MgCdCu2O4 in Cmmm | SevenNet-0 (machine-learned potential) (remark: doubtful: the cell and its end members may not have kept one structure) | ΔE$_{mix}$ vs. Cmmm MgCd$_3$O$_4$ and Cmmm MgCu$_3$O$_4$ 41.96 meV per atom
MgCd2CuO4 in Cmmm | SevenNet-0 (machine-learned potential) (remark: doubtful: the cell and its end members may not have kept one structure) | ΔE$_{mix}$ vs. Cmmm MgCd$_3$O$_4$ and Cmmm MgCu$_3$O$_4$ 43.64 meV per atom